According to r2SCAN, HfSn2 in Cmcm, orthorhombic has a states at the Fermi level of 0.30 per eV per atom.
At the r2SCAN level, SrPd9As2 in I41/amd shows a mean Bader basin volume (Sr) of 18.2 Å³, a mean Bader basin volume (Pd) of 17.1 Å³ and a mean Bader basin volume (As) of 15.3 Å³.
At the r2SCAN level, Sr2Ir4Sn3Ge in P-4m2, tetragonal shows a permittivity at 633 nm (ε1) of -4.8 and a permittivity at 633 nm (ε2) of 15.
At the r2SCAN level, La4Co3Ga16 in P4/mmm, tetragonal shows a nearest neighbours (Co–Ga) of 2.45 Å, a nearest neighbours (Ga–Ga) of 2.51 Å and a nearest neighbours (La–Ga) of 3.08 Å.
According to r2SCAN, WCrAsO in P4/nmm has a magnetic moment of 0.00 μB/atom.
According to r2SCAN, Mo2Fe21B6 in Fm-3m, cubic has a magnetisation of 1.79 T and a spin polarisation at Fermi level of -9 %.
According to r2SCAN, LaPtAgAl5 in Imm2, orthorhombic has an interband ε2 (3 eV) of 16 and an interband ε2 (5 eV) of 6.6.
According to r2SCAN, Ba4Cu3Ga in Pmm2, orthorhombic has a plasma frequency of 2.55 eV, a rms Fermi velocity of 3.06 ×10⁵ m/s, a resistivity times mean free path of 25.1 ×10⁻¹⁶ Ω m², a lowest plasma frequency of 1.83 eV, a highest plasma frequency of 3.01 eV and a resistivity times mean free path along best axis of 19.2 ×10⁻¹⁶ Ω m².